RbLiCdS2 (space group I-4m2) by r²SCAN with spin–orbit coupling → r²SCAN bandgap including SOC 2.56 eV
Zn$_4$Pd$_2$Ca (space group P4$_2$/mnm) by r²SCAN → density of electronic states at ε$_F$ 0.31 per eV per atom